rhombohedral Ru$_3$Ti$_2$Sb$_2$ (R3m) by N12 -> m$_h$* (harmonic average over directions) 0.518 m₀
Ir2Rh7 (P-31m) by vdW-DF3-opt2 -> average DOS within approximately ±0.4 eV of the Fermi level 1.275 states/eV per atom
tetragonal ZrBaO$_3$ (I4/mcm), Bi$_{\mathrm{Zr}}$, 1-in-8 replacement by r2SCAN -> substitution energy 8.80 eV
orthorhombic ordered Sb$_2$Se$_{0.5}$Te$_{2.5}$ (Imm2), (1 0 0) face, 8.7-Å-thick slab by HSE06 -> theoretical VBM–CBM gap 0.00 eV
SrPd2GaSi (P4/nmm), In substituting for Si, 1 in 8 by MS-PBEl (remark: doubtful: it includes the strain energy of another functional's geometry) -> substitution energy 0.00 eV
MgPd5Zn2 (I4/mmm), (100) surface, 6.1 Å film by PET-OMAD-S (machine-learned potential) -> E$_{surf}$ 1.55 J m-2
PtS2O8 (C2/m), neutral Cu interstitial, 33-atom cell, from the pure elements by PBEsol (remark: doubtful: it includes the strain energy of another functional's geometry) -> formation energy 0.21 eV
trigonal HgZn$_5$Se$_4$Te$_2$ (P31m) by PBEsol -> E$_f$ -0.49 eV/atom
CaCl2-type PtO$_2$, (1 1 0) face, 6.4-Å-thick slab by TASK -> CBM depth below vacuum 6.60 eV
CsZn4P3 (P4/mmm), Sr substituting for Cs, 1 in 4 by r2SCAN+SOC -> theoretical E$_{gap}$ (HOMO-LUMO) 0.000 eV
Ge2Te2S (Cmc21) by BEEF-vdW -> average DOS within approximately ±0.2 eV of the Fermi level 0.405 states/eV per atom
CaZnO2 (Pnma), (001) surface, 5.3 Å film by HSE06 -> VBM depth below vacuum 6.60 eV
orthorhombic CuScSrSSe$_2$ (Cmcm) by MS-B86bl (remark: doubtful: it includes the strain energy of another functional's geometry) -> E$_f$ -1.52 eV/atom
triclinic ordered TaW$_{2.5}$Mo$_{0.5}$N$_4$ (P1), V$_{\mathrm{N}}^{0}$ (site 3 of 8), cell size N$_{atoms}$ = 32 by r2SCAN -> average DOS within approximately ±0.4 eV of the Fermi level 0.372 states/eV per atom
tetragonal SnNa$_4$Se$_4$ (P$\bar{4}$2$_1$c), (0 0 1) face, 10.9-Å-thick slab by r2SCAN -> CBM depth below vacuum 3.76 eV
hexagonal EuMg$_2$ (P6$_3$/mmc), (10$\bar{1}$0) face, 10.8-Å-thick slab by PBEsol -> E$_{surf}$ 0.71 J m-2
monoclinic Ta$_2$Hf$_2$C$_3$ (C2/m), (0 0 1) face, 10.6-Å-thick slab by r2SCAN+SOC -> E$_{vac}$ − E$_F$ 3.92 eV
GeTe$_2$, (001)-oriented slab, thickness t ≈ 12 Å by HSE06 (remark: doubtful: this k-mesh is coarse for a metal) -> VBM depth below vacuum 5.53 eV
Mg3HgSe4 (Pmn21), Ag substituting for Hg, 1 in 4 by rSCAN -> net spin magnetization integrated over the cell 0.990 μB, largest local spin magnetic moment μ$_{spin}$ 0.168 μB
rhombohedral Ru$_5$Mo$_2$ (R$\bar{3}$m), (11$\bar{2}$0) face, 4.0-Å-thick slab by PBEsol -> E$_{surf}$ 3.02 J m-2
monoclinic MgBa$_5$ (C2/m) by MACE-MPA-0 (machine-learned potential) -> lowest Γ-point phonon frequency excluding acoustic modes (imaginary reported as negative) 26.39 cm^-1
CaPtAuAl2 (P4/nmm), (100) surface, 6.4 Å film by HISS+SOC (remark: doubtful: it includes the strain energy of another functional's geometry) -> E$_{surf}$ 1.10 J m-2
tetragonal Ni$_2$NdSb$_2$ (P4/nmm) by PBEsol -> average volume per atom 19.2 Å3/atom
monoclinic AuYSrSe$_3$ (P2$_1$/m), (0 1 0) face, 8.2-Å-thick slab by GAM -> theoretical minimum vertical band gap 2.023 eV
tetragonal In$_3$Y$_6$O$_2$ (I4/mmm) by MACE-MPA-0 (machine-learned potential) -> lowest Γ-point phonon frequency excluding acoustic modes (imaginary reported as negative) 44.82 cm^-1
monoclinic Fe$_3$NbLi$_4$O$_{12}$ (P2), V$_{\mathrm{Fe}}^{0}$ (site 2 of 3), 40-atom simulation cell, with respect to the elemental phases by r2SCAN (remark: not the ground state; doubtful) -> formation energy 10.05 eV
ZrVGe (I4/mmm) by r2SCAN+rVV10 -> E$_f$ -0.77 eV/atom
CrRh2Te4 (C2/m), (110) surface, 3.8 Å film by r2SCAN -> magnetic moment per atom 0.54 Bohr magnetons per atom
HfNb2VN4 (P3m1) by HSE06 -> average DOS within approximately ±0.2 eV of the Fermi level 0.178 states/eV per atom
CrTa$_3$, (110)-oriented slab, thickness t ≈ 9 Å by vdW-DF-cx -> average DOS within approximately ±0.2 eV of the Fermi level 1.030 states/eV per atom
Hf2Ge (P-62m), neutral H interstitial, 27-atom cell, Ge-rich by PBEsol -> formation energy -0.68 eV
triclinic ordered GeS$_{0.375}$Se$_{0.125}$Te$_{0.5}$ (P1), F$_{\mathrm{i}}^{0}$, 32-atom simulation cell, with respect to the elemental phases by rev-vdW-DF2 (remark: doubtful: it includes the strain energy of another functional's geometry) -> formation energy -2.11 eV